We ran ωB97M-V//ωB97X-D3(BJ) on gaseous AsH2(NHtBu) (name: (tert-butylamino)arsine) (remark: the ion is at best metastable) and found that its cation relaxation energy (E_relaxed − E_neutral geometry) is -0.77 eV.